Computed values

compound, system, method, remark, C_Q(¹⁷O) [MHz]
amorphous InGaZnO4, "O atom (bonded to 2 In and 1 Ga; 3.32 Å from the defect) at an O vacancy (charge 0; the missing O was bonded to 1 In, 2 Ga and 1 Zn; nearest metals Ga at 1.5 Å, Ga at 1.7 Å, Zn at 2.2 Å, In at 2.4 Å and Ga at 3.5 Å)", HSE06 on r2SCAN geometries, "such values missed their lab check; a learned potential made the glass; the sign means little, as η is near 1", -4.35